Relaxed structures from a DFT study of these cases:
- an O vacancy with added H near the interface of GeO2 on Ge(001)
- an O vacancy near the interface of GeO2 on Ge(001)

They can include metastable forms and reference structures, such as a clean host or a free molecule. Learned potentials proposed many of the starting structures, and made any amorphous part.

A periodic cell (Ge124H7O62, charge +3), relaxed in r2SCAN:
193
Lattice="11.3532 0 0 0 11.3532 0 0.4811 -0.3806 28.5721" pbc="T T T"
O 4.951 4.84 0.057
H 4.284 9.307 0.062
O 5.723 0.61 0.592
O 8.508 8.223 0.739
O 3.119 2.809 0.785
H 11.089 5.424 1.006
Ge 7.173 1.377 1.327
Ge 1.999 7.448 1.329
Ge 9.704 9.457 1.28
Ge 1.943 1.637 1.444
Ge 4.233 4.022 1.467
Ge 10.136 4.356 1.537
Ge 3.824 9.18 1.5
Ge 7.399 7.105 1.639
Ge 8.553 11.168 2.634
Ge 0.133 2.731 2.738
Ge 2.902 5.608 2.738
Ge 0.129 8.393 2.652
Ge 3.009 11.177 2.727
Ge 5.859 2.795 2.819
Ge 5.688 8.34 2.854
Ge 8.685 5.589 3.016
Ge 10.022 1.241 4.07
Ge 1.466 9.866 4.144
Ge 4.45 1.25 4.157
Ge 1.502 4.173 4.181
Ge 7.143 9.84 4.163
Ge 7.206 4.16 4.306
Ge 4.349 6.885 4.268
Ge 10.162 7.032 4.259
Ge 2.967 2.702 5.524
Ge 8.651 2.666 5.578
Ge 2.903 8.396 5.563
Ge 8.624 8.435 5.565
Ge 5.805 11.234 5.648
Ge 11.407 11.235 5.581
Ge 5.759 5.521 5.706
Ge 0.144 5.557 5.667
Ge 1.512 1.304 6.956
Ge 7.234 1.286 7.043
Ge 10.042 4.11 7.01
Ge 7.219 6.999 7.004
Ge 4.344 9.796 6.996
Ge 10.013 9.822 7.035
Ge 4.339 4.073 7.053
Ge 1.549 6.976 7.057
Ge 5.787 2.68 8.445
Ge 11.467 2.7 8.416
Ge 8.611 5.545 8.401
Ge 5.773 8.381 8.419
Ge 11.44 8.378 8.432
Ge 2.916 11.225 8.379
Ge 2.949 5.529 8.459
Ge 8.617 11.224 8.476
Ge 4.33 1.263 9.825
Ge 7.193 4.142 9.827
Ge 10.019 6.944 9.848
Ge 1.529 9.796 9.819
Ge 10.059 1.29 9.861
Ge 1.511 4.104 9.861
Ge 4.383 6.948 9.858
Ge 7.178 9.789 9.863
Ge 8.628 2.75 11.227
Ge 2.949 8.377 11.243
Ge 5.702 11.179 11.244
Ge 11.479 11.191 11.245
Ge 2.936 2.677 11.269
Ge 5.777 5.518 11.281
Ge 11.442 5.521 11.262
Ge 8.595 8.356 11.274
Ge 7.134 1.319 12.534
Ge 1.521 6.963 12.645
Ge 1.547 1.217 12.687
Ge 4.325 4.12 12.704
Ge 10.034 4.126 12.707
Ge 7.171 6.932 12.708
Ge 4.318 9.774 12.735
Ge 10.063 9.773 12.65
Ge 8.567 -0.083 13.868
Ge 11.483 2.645 14.044
Ge 5.716 2.625 14.062
Ge 2.878 5.529 14.125
Ge 8.634 5.583 14.129
Ge 5.741 8.349 14.142
Ge 11.488 8.338 14.107
Ge 2.899 11.149 14.213
Ge 10.016 1.183 15.345
Ge 7.291 9.813 15.329
Ge 7.256 4.005 15.41
Ge 1.478 4.06 15.514
Ge 4.38 1.184 15.591
Ge 10.1 6.949 15.579
Ge 4.198 7.057 15.648
Ge 1.457 9.732 15.694
Ge 5.478 5.188 16.511
Ge 9.088 8.895 16.677
Ge 10.839 10.746 16.747
Ge 6.023 -0.165 16.828
Ge 8.893 2.797 16.767
Ge 3.125 2.865 16.894
Ge 11.231 5.243 16.915
O 4.407 4.068 17.287
O 9.858 4.176 17.265
Ge 2.821 8.37 17.33
H 6.824 0.695 17.805
O 10.966 0.296 18.293
H 0.433 5.586 18.282
O 8.27 8.627 18.281
Ge 4.567 9.885 18.258
O 8.385 2.18 18.358
O 2.459 2.447 18.486
O 2.033 7.414 18.663
O 3.962 -0.162 19.276
O 10.606 7.549 19.522
O 7.112 4.303 19.625
O 1.119 9.757 19.68
Ge 8.466 3.15 19.804
Ge 9.185 8.552 19.759
Ge 0.919 8.033 19.886
Ge 11.174 10.927 19.857
O 10.028 3.879 20.023
O 4.175 4.088 20.011
O 5.316 8.863 19.964
Ge 2.786 3.026 20.099
O 9.7 10.101 20.374
H 4.654 9.255 20.623
O 1.46 3.95 20.72
Ge 5.718 4.485 20.674
Ge 4.166 0.356 20.925
O 11.693 0.804 20.943
O 8.023 7.855 20.894
O 5.582 6.209 20.978
Ge 6.317 7.75 20.96
O 3.082 1.669 21.184
O 8.203 2.108 21.185
O 5.817 0.771 21.28
Ge 11.176 3.921 21.341
O 1.266 7.668 21.557
O 3.905 10.13 21.74
Ge 6.736 2.019 22.117
O 10.921 5.465 22.073
O 5.981 3.603 22.152
Ge 11.393 1.122 22.645
O 10.837 2.773 22.597
O 5.844 8.29 22.646
Ge 0.44 6.753 22.823
O 10.206 0.001 23.2
Ge 4.557 9.537 23.269
O 1.469 0.99 23.641
O 10.453 7.565 23.645
O 3.526 2.905 23.74
O 7.069 1.643 23.765
O 7.761 6.332 23.834
O 1.744 6.284 23.904
O 4.693 6.13 24.067
Ge 6.191 7.024 24.068
O 3.344 8.625 24.059
O 5.188 10.904 24.071
H 4.071 3.517 24.248
Ge 2.19 2.239 24.647
Ge 3.186 6.953 24.626
O 8.03 10.44 24.569
Ge 6.705 0.207 24.68
Ge 9.333 6.721 24.72
Ge 9.664 -0.255 24.858
O 1.009 3.493 24.908
O 10.144 5.252 25.154
O 6.119 8.328 25.208
O 10.55 9.761 25.504
H 9.668 1.006 25.698
Ge 11.302 4.269 26.046
O 2.84 1.483 26.07
O 8.797 7.692 26.076
O 6.477 0.724 26.316
O 3.112 6.799 26.343
O 1.732 10.125 26.466
Ge 7.17 8.069 26.628
O 10.388 2.994 26.826
O 11.799 7.682 26.876
Ge 11.541 9.409 26.881
Ge 2.677 0.088 27.095
O 0.967 5.067 27.227
O 6.433 6.595 27.188
O 4.248 10.694 27.321
Ge 1.738 6.638 27.49
O 6.982 9.522 27.546
O 8.088 4.339 27.623
Ge 5.95 10.973 27.568
Ge 9.319 3.218 28.223
Ge 6.916 5.396 28.414
O 10.773 9.887 28.377
O 1.8 0.538 28.528
O 8.561 1.645 28.513

A periodic cell (Ge124H7O62, charge +2, net moment 1 μB), relaxed in r2SCAN:
193
Lattice="11.3532 0 0 0 11.3532 0 0.4811 -0.3806 28.5721" pbc="T T T"
O 4.946 4.838 0.069
H 4.277 9.32 0.062
O 5.731 0.583 0.562
O 8.522 8.22 0.746
O 3.116 2.804 0.795
H 11.089 5.416 1.002
Ge 7.165 1.363 1.311
Ge 1.998 7.442 1.318
Ge 9.714 9.454 1.294
Ge 1.94 1.631 1.455
Ge 4.23 4.017 1.479
Ge 10.132 4.351 1.534
Ge 3.821 9.179 1.499
Ge 7.399 7.107 1.634
Ge 8.55 11.166 2.635
Ge 0.127 2.727 2.744
Ge 2.897 5.606 2.741
Ge 0.133 8.381 2.66
Ge 3.005 11.169 2.737
Ge 5.858 2.779 2.817
Ge 5.686 8.338 2.854
Ge 8.68 5.584 3.013
Ge 10.017 1.236 4.077
Ge 4.447 1.242 4.165
Ge 1.498 4.17 4.187
Ge 7.14 9.836 4.168
Ge 1.466 9.856 4.155
Ge 7.204 4.149 4.305
Ge 4.346 6.882 4.27
Ge 10.157 7.022 4.264
Ge 2.964 2.696 5.532
Ge 8.648 2.66 5.588
Ge 2.903 8.389 5.576
Ge 8.62 8.427 5.572
Ge 11.403 11.227 5.589
Ge 5.756 5.513 5.706
Ge 0.14 5.55 5.677
Ge 5.803 11.227 5.658
Ge 1.51 1.299 6.966
Ge 10.039 4.103 7.023
Ge 7.212 6.988 7.01
Ge 4.343 9.789 7.011
Ge 10.01 9.814 7.045
Ge 7.231 1.279 7.055
Ge 4.338 4.066 7.062
Ge 1.546 6.968 7.067
Ge 11.465 2.694 8.431
Ge 8.604 5.537 8.412
Ge 5.772 8.373 8.435
Ge 11.436 8.37 8.445
Ge 2.914 11.22 8.393
Ge 5.783 2.671 8.461
Ge 2.946 5.521 8.471
Ge 8.613 11.215 8.488
Ge 4.328 1.253 9.846
Ge 7.192 4.132 9.844
Ge 1.527 9.789 9.832
Ge 10.056 1.282 9.874
Ge 1.511 4.097 9.879
Ge 4.379 6.938 9.873
Ge 10.011 6.936 9.857
Ge 7.176 9.782 9.881
Ge 8.624 2.734 11.247
Ge 2.94 2.673 11.291
Ge 5.771 5.505 11.297
Ge 11.431 5.518 11.273
Ge 8.591 8.345 11.29
Ge 2.944 8.371 11.259
Ge 5.704 11.17 11.27
Ge 11.477 11.185 11.259
Ge 7.121 1.321 12.567
Ge 1.547 1.207 12.704
Ge 4.328 4.111 12.733
Ge 10.035 4.113 12.724
Ge 7.166 6.924 12.721
Ge 1.515 6.951 12.656
Ge 10.06 9.768 12.666
Ge 4.322 9.751 12.76
Ge 8.562 -0.093 13.888
Ge 5.742 2.649 14.105
Ge 11.486 2.634 14.068
Ge 2.885 5.545 14.127
Ge 8.607 5.548 14.136
Ge 11.5 8.348 14.129
Ge 5.715 8.294 14.177
Ge 2.903 11.141 14.225
Ge 7.244 9.81 15.337
Ge 9.985 1.201 15.368
Ge 1.511 4.056 15.51
Ge 7.164 4.095 15.477
Ge 4.387 1.181 15.585
Ge 10.107 6.905 15.557
Ge 4.25 6.919 15.685
Ge 1.506 9.705 15.735
Ge 9.148 8.918 16.562
Ge 8.823 2.841 16.735
Ge 10.883 10.776 16.742
Ge 5.941 -0.218 16.86
Ge 3.192 2.896 16.884
Ge 11.246 5.212 16.911
Ge 5.629 5.309 16.953
O 4.521 3.97 17.33
O 9.891 4.136 17.269
Ge 2.899 8.309 17.314
H 6.799 0.638 17.795
O 10.888 0.254 18.335
O 8.336 2.208 18.338
H 0.423 5.58 18.281
O 8.365 8.634 18.366
Ge 4.623 9.761 18.38
O 2.469 2.468 18.46
H 7.408 8.822 18.507
O 2.035 7.351 18.629
O 3.977 -0.209 19.275
O 10.611 7.519 19.53
O 5.829 8.848 19.52
O 7.076 4.332 19.639
O 1.12 9.709 19.627
Ge 8.412 3.157 19.791
Ge 0.958 7.986 19.856
Ge 11.206 10.89 19.878
O 9.97 3.893 20.033
O 4.091 4.242 20.039
Ge 9.247 8.5 19.963
Ge 2.79 3.065 20.064
O 9.744 10.073 20.479
O 1.416 3.935 20.679
Ge 5.671 4.545 20.672
Ge 4.128 0.326 20.916
Ge 6.266 7.833 20.857
O 0.426 0.744 20.959
O 8.015 7.804 20.968
O 3.143 1.73 21.146
O 5.601 6.26 21.064
O 8.143 2.101 21.161
O 5.788 0.697 21.326
Ge 11.148 3.903 21.32
O 1.264 7.638 21.537
O 3.69 10.226 21.811
Ge 6.671 2.01 22.089
O 5.906 3.589 22.112
O 10.908 5.437 22.086
Ge 11.441 1.105 22.645
O 10.82 2.73 22.559
O 5.785 8.384 22.552
Ge 0.437 6.733 22.81
O 10.279 -0.041 23.204
Ge 4.469 9.588 23.215
O 1.513 1.021 23.646
O 10.443 7.569 23.605
O 7.016 1.662 23.747
O 7.741 6.363 23.744
O 3.526 2.972 23.764
O 1.73 6.281 23.904
Ge 6.168 7.076 23.925
O 4.684 6.153 23.992
O 3.323 8.632 24.066
O 5.151 10.881 24.11
H 4.091 3.554 24.283
O 8.02 10.462 24.497
Ge 6.677 0.208 24.642
Ge 3.189 6.957 24.595
Ge 2.196 2.284 24.657
Ge 9.296 6.722 24.656
Ge 9.647 -0.249 24.836
O 0.971 3.502 24.886
O 10.109 5.255 25.109
O 6.107 8.312 25.14
O 10.464 9.758 25.555
H 9.645 1.028 25.651
Ge 11.268 4.29 26.018
O 8.758 7.65 26.041
O 2.833 1.553 26.102
O 6.489 0.709 26.293
O 3.12 6.765 26.314
O 1.679 10.22 26.406
Ge 7.126 8.039 26.567
O 10.367 3.013 26.81
O 0.483 7.721 26.844
Ge 11.536 9.44 26.877
Ge 2.667 0.128 27.085
O 0.924 5.094 27.203
O 6.389 6.592 27.189
O 4.228 10.711 27.307
Ge 1.744 6.644 27.462
O 6.945 9.491 27.493
Ge 5.941 10.958 27.534
O 8.075 4.344 27.623
Ge 9.309 3.224 28.217
Ge 6.901 5.405 28.409
O 10.811 9.886 28.405
O 1.8 0.535 28.537
O 8.558 1.647 28.507

A periodic cell (Ge124H7O62, charge +1), relaxed in r2SCAN:
193
Lattice="11.3532 0 0 0 11.3532 0 0.4811 -0.3806 28.5721" pbc="T T T"
O 4.947 4.835 0.073
H 4.277 9.326 0.064
O 5.751 0.559 0.547
O 8.522 8.227 0.749
O 3.113 2.807 0.797
H 11.087 5.423 1.003
Ge 7.167 1.362 1.306
Ge 2 7.444 1.317
Ge 9.713 9.461 1.296
Ge 1.937 1.635 1.463
Ge 4.229 4.019 1.485
Ge 10.13 4.357 1.534
Ge 3.82 9.187 1.501
Ge 7.395 7.115 1.632
Ge 8.551 11.173 2.64
Ge 0.125 2.736 2.749
Ge 2.897 5.612 2.745
Ge 0.133 8.386 2.659
Ge 3.002 11.174 2.744
Ge 5.856 2.777 2.816
Ge 5.684 8.346 2.856
Ge 8.674 5.59 3.012
Ge 10.014 1.246 4.083
Ge 4.444 1.248 4.172
Ge 1.495 4.179 4.192
Ge 7.137 9.845 4.172
Ge 1.462 9.861 4.159
Ge 7.199 4.154 4.305
Ge 4.343 6.891 4.273
Ge 10.152 7.03 4.264
Ge 2.96 2.706 5.539
Ge 8.644 2.67 5.593
Ge 2.9 8.398 5.582
Ge 8.616 8.437 5.577
Ge 11.4 11.236 5.594
Ge 5.753 5.522 5.708
Ge 0.134 5.561 5.681
Ge 5.8 11.235 5.665
Ge 1.504 1.311 6.972
Ge 10.033 4.115 7.029
Ge 7.204 7.001 7.016
Ge 4.338 9.799 7.018
Ge 10.004 9.825 7.05
Ge 7.226 1.291 7.062
Ge 4.335 4.08 7.067
Ge 1.54 6.98 7.074
Ge 11.46 2.708 8.439
Ge 8.596 5.55 8.418
Ge 5.768 8.389 8.446
Ge 2.909 11.233 8.399
Ge 5.778 2.684 8.47
Ge 2.94 5.533 8.479
Ge 11.429 8.383 8.452
Ge 8.608 11.227 8.496
Ge 1.521 9.804 9.838
Ge 4.321 1.268 9.854
Ge 10.047 1.299 9.884
Ge 1.505 4.113 9.889
Ge 7.185 4.147 9.855
Ge 9.999 6.95 9.863
Ge 4.374 6.95 9.883
Ge 7.168 9.803 9.895
Ge 11.472 -0.151 11.266
Ge 2.938 2.692 11.3
Ge 8.618 2.751 11.263
Ge 5.762 5.517 11.312
Ge 11.419 5.535 11.28
Ge 2.938 8.388 11.266
Ge 8.577 8.354 11.297
Ge 5.698 11.199 11.288
Ge 7.1 1.363 12.596
Ge 1.542 1.226 12.71
Ge 10.027 4.135 12.74
Ge 7.158 6.938 12.738
Ge 1.507 6.963 12.66
Ge 10.049 9.782 12.664
Ge 4.32 4.121 12.752
Ge 4.321 9.764 12.766
Ge 8.55 -0.075 13.882
Ge 11.482 2.653 14.08
Ge 2.888 5.579 14.132
Ge 11.491 8.366 14.126
Ge 5.763 2.717 14.163
Ge 8.573 5.538 14.161
Ge 5.678 8.283 14.194
Ge 2.902 11.161 14.222
Ge 7.227 9.818 15.317
Ge 9.945 1.245 15.364
Ge 1.519 4.077 15.513
Ge 10.092 6.919 15.545
Ge 4.375 1.206 15.585
Ge 7.052 4.252 15.594
Ge 4.315 6.822 15.72
Ge 1.496 9.729 15.724
Ge 9.141 8.944 16.54
Ge 8.752 2.903 16.701
Ge 10.87 10.817 16.724
Ge 5.924 -0.218 16.849
Ge 3.21 2.929 16.902
Ge 11.231 5.223 16.901
Ge 2.895 8.275 17.24
O 4.571 3.928 17.345
O 9.89 4.132 17.264
Ge 5.637 5.415 17.335
H 6.779 0.624 17.801
O 10.913 0.277 18.331
O 8.349 2.188 18.307
H 0.397 5.591 18.277
Ge 4.591 9.736 18.337
O 8.353 8.683 18.352
O 2.462 2.514 18.485
H 7.387 8.823 18.485
O 2.017 7.355 18.589
O 3.967 -0.235 19.26
O 10.597 7.548 19.501
O 5.79 8.807 19.499
O 1.134 9.715 19.634
O 7.204 4.315 19.715
Ge 8.492 3.086 19.781
Ge 0.952 7.99 19.818
Ge 9.24 8.538 19.939
Ge 11.227 10.904 19.866
O 10.082 3.76 20.003
Ge 2.851 3.083 20.079
O 4.153 4.266 20.067
O 9.757 10.1 20.467
Ge 5.755 4.518 20.68
O 1.502 3.94 20.775
Ge 6.269 7.804 20.824
Ge 4.155 0.302 20.892
O 0.453 0.739 20.971
O 8.017 7.85 20.957
O 3.217 1.732 21.14
O 8.205 2.011 21.139
O 5.733 6.205 21.212
O 5.83 0.615 21.31
Ge 11.204 3.868 21.329
O 1.251 7.615 21.501
O 3.673 10.232 21.814
Ge 6.723 1.935 22.052
O 5.939 3.499 22.09
O 10.894 5.411 22.059
O 5.766 8.376 22.522
O 10.854 2.719 22.59
Ge 11.451 1.085 22.654
Ge 0.418 6.718 22.771
O 10.279 -0.059 23.203
Ge 4.466 9.573 23.198
O 10.418 7.55 23.567
O 1.51 0.997 23.677
O 7.067 1.597 23.716
O 7.725 6.325 23.716
O 3.532 2.942 23.762
O 1.7 6.283 23.889
Ge 6.143 7.035 23.852
O 4.651 6.123 23.966
O 3.311 8.62 24.046
O 5.153 10.848 24.119
H 4.061 3.588 24.244
O 8.025 10.409 24.507
Ge 6.687 0.168 24.628
Ge 9.276 6.701 24.62
Ge 3.169 6.947 24.572
Ge 2.198 2.277 24.661
Ge 9.647 -0.282 24.832
O 0.994 3.514 24.894
O 10.107 5.247 25.091
O 6.084 8.258 25.09
O 10.482 9.734 25.545
H 9.633 0.992 25.653
Ge 11.266 4.291 26.01
O 8.739 7.629 26.005
O 2.823 1.558 26.119
O 6.499 0.692 26.275
O 3.103 6.755 26.293
O 1.684 10.213 26.42
Ge 7.1 8.011 26.517
O 10.363 3.014 26.801
O 0.476 7.718 26.868
Ge 11.537 9.435 26.885
Ge 2.666 0.128 27.093
O 0.909 5.095 27.206
O 6.373 6.578 27.179
O 4.228 10.717 27.311
O 6.92 9.463 27.446
Ge 1.745 6.637 27.46
Ge 5.946 10.946 27.516
O 8.075 4.347 27.623
Ge 9.312 3.228 28.214
Ge 6.899 5.408 28.407
O 10.796 9.896 28.4
O 1.797 0.532 28.546
O 8.559 1.652 28.503

A periodic cell (Ge124H7O62, charge +1), relaxed in r2SCAN:
193
Lattice="11.3532 0 0 0 11.3532 0 0.4811 -0.3806 28.5721" pbc="T T T"
O 5.015 4.826 0.109
H 4.367 9.278 0.062
O 5.789 0.562 0.594
O 3.171 2.827 0.822
O 8.582 8.232 0.78
H 11.155 5.422 1.014
Ge 7.215 1.372 1.311
Ge 2.036 7.438 1.286
Ge 9.77 9.473 1.307
Ge 1.976 1.653 1.439
Ge 4.288 4.028 1.515
Ge 10.191 4.354 1.524
Ge 3.873 9.169 1.487
Ge 7.461 7.117 1.662
Ge 8.614 11.193 2.644
Ge 2.953 5.636 2.748
Ge 0.201 8.399 2.657
Ge 3.061 11.18 2.702
Ge 0.189 2.751 2.758
Ge 5.924 2.791 2.833
Ge 5.744 8.358 2.862
Ge 8.754 5.595 3.022
Ge 10.081 1.263 4.09
Ge 1.533 9.881 4.149
Ge 4.498 1.257 4.157
Ge 1.562 4.199 4.195
Ge 7.2 9.864 4.171
Ge 7.271 4.172 4.317
Ge 4.407 6.909 4.28
Ge 10.227 7.045 4.266
Ge 3.034 2.728 5.534
Ge 8.72 2.692 5.602
Ge 2.972 8.425 5.582
Ge 8.691 8.46 5.568
Ge 0.125 11.257 5.593
Ge 5.826 5.548 5.717
Ge 0.214 5.586 5.687
Ge 5.866 11.26 5.659
Ge 1.583 1.336 6.971
Ge 10.116 4.141 7.033
Ge 7.289 7.032 7.016
Ge 4.414 9.826 7.017
Ge 10.08 9.846 7.047
Ge 7.298 1.313 7.06
Ge 4.408 4.103 7.07
Ge 1.619 7.007 7.076
Ge 2.994 -0.087 8.399
Ge 0.197 2.739 8.442
Ge 8.688 5.585 8.417
Ge 5.855 8.426 8.443
Ge 8.691 -0.096 8.495
Ge 5.862 2.716 8.467
Ge 3.023 5.568 8.486
Ge 0.159 8.413 8.452
Ge 7.278 4.182 9.842
Ge 1.605 9.838 9.832
Ge 4.408 1.304 9.855
Ge 10.141 1.325 9.879
Ge 1.592 4.146 9.9
Ge 4.468 6.993 9.878
Ge 10.093 6.983 9.873
Ge 7.249 9.842 9.902
Ge 8.718 2.792 11.245
Ge 0.214 -0.118 11.269
Ge 5.787 -0.103 11.301
Ge 3.035 2.727 11.309
Ge 5.866 5.56 11.295
Ge 11.516 5.571 11.3
Ge 3.041 8.443 11.256
Ge 8.673 8.402 11.297
Ge 7.221 1.412 12.593
Ge 1.627 7.016 12.649
Ge 1.642 1.26 12.715
Ge 4.445 4.167 12.742
Ge 10.112 4.155 12.749
Ge 7.247 6.98 12.727
Ge 10.141 9.822 12.669
Ge 4.39 9.838 12.78
Ge 8.646 -0.027 13.891
Ge 11.584 2.679 14.081
Ge 3 5.602 14.113
Ge 0.247 8.401 14.1
Ge 5.864 2.75 14.166
Ge 8.691 5.612 14.158
Ge 5.804 8.379 14.158
Ge 2.999 -0.108 14.281
Ge 7.331 9.875 15.322
Ge 10.078 1.249 15.382
Ge 1.637 4.114 15.489
Ge 10.217 6.962 15.525
Ge 7.295 4.191 15.61
Ge 4.537 1.279 15.651
Ge 4.296 7.055 15.66
Ge 1.533 9.79 15.719
Ge 9.171 8.902 16.556
Ge 10.87 10.76 16.747
Ge 8.993 2.896 16.806
Ge 6.045 -0.198 16.899
Ge 3.335 3.03 16.915
Ge 11.381 5.277 16.881
Ge 5.659 5.481 16.971
Ge 2.933 8.44 17.264
O 10.126 4.121 17.369
O 4.476 4.277 17.526
H 6.928 0.63 17.831
H 0.642 5.688 18.199
O 8.394 8.537 18.155
O 8.508 2.146 18.345
Ge 4.709 9.725 18.332
O 10.789 0.157 18.368
O 2.53 2.426 18.372
O 2.159 7.469 18.619
Ge 6.195 6.945 19.304
O 3.981 11.033 19.271
O 10.758 7.439 19.408
O 5.541 8.577 19.436
O 6.697 3.859 19.52
Ge 9.275 8.331 19.633
O 1.086 9.755 19.735
Ge 8.218 2.997 19.83
Ge 1.036 8.014 19.853
Ge 11.042 10.794 19.928
Ge 2.552 2.908 20.049
O 9.534 4.061 20.245
O 3.793 4.106 20.317
O 7.961 7.328 20.347
O 1.045 3.705 20.387
O 9.65 9.817 20.46
Ge 5.462 4.35 20.7
O 5.642 6.092 20.779
Ge 3.935 0.201 20.923
O 11.395 0.744 20.984
O 2.777 1.494 21.043
O 8.007 1.876 21.149
O 5.549 0.715 21.345
Ge 10.926 3.905 21.297
H 7.991 7.002 21.265
O 1.337 7.595 21.517
O 3.469 10.198 21.903
O 10.92 5.472 22.023
Ge 6.552 1.9 22.128
O 5.896 3.533 22.181
O 10.667 2.782 22.6
O 5.671 8.424 22.572
Ge 11.186 1.117 22.681
Ge 0.475 6.727 22.789
Ge 4.399 9.49 23.193
O 9.998 0.019 23.274
O 7.759 6.554 23.549
O 3.374 2.825 23.56
O 10.477 7.581 23.57
O 1.251 0.979 23.691
O 6.963 1.522 23.758
Ge 6.119 7.205 23.772
O 4.702 6.134 23.948
O 1.729 6.215 23.893
H 3.928 3.503 23.966
O 3.224 8.6 24.128
O 5.002 10.828 24.145
Ge 2.092 2.231 24.584
Ge 9.268 6.755 24.572
Ge 3.208 6.908 24.565
O 7.898 10.346 24.636
Ge 6.537 0.093 24.665
Ge 9.495 -0.284 24.932
O 0.99 3.55 24.874
O 10.059 5.261 25.033
O 6.034 8.232 25.189
O 10.457 9.764 25.556
H 9.471 0.955 25.8
O 2.828 1.528 26.003
Ge 11.229 4.321 25.96
O 8.729 7.61 26.006
O 6.397 0.681 26.304
O 3.111 6.656 26.29
O 1.684 10.236 26.433
Ge 7.1 8.017 26.546
O 10.357 3.022 26.759
O 0.498 7.74 26.847
Ge 11.54 9.453 26.869
Ge 2.658 0.168 27.073
O 0.829 5.12 27.198
O 6.398 6.613 27.292
Ge 1.741 6.624 27.422
O 6.927 9.469 27.501
O 4.188 10.761 27.469
O 8.13 4.373 27.647
Ge 5.928 10.937 27.571
Ge 9.357 3.232 28.202
O 10.835 9.905 28.41
O 1.78 0.669 28.499
O 8.593 1.662 28.503
Ge 6.956 5.414 28.451
